First-principles data

formula, symmetry, theory, remark, electron effective mass m* [m₀]
AsP5, Cm, HSE06+D3(BJ), doubtful, 0.28